Calculated properties

uranium platinum carbide (U2PtC2) (I4/mmm) | r2SCAN meta-GGA | enthalpy of formation: -0.49 eV/atom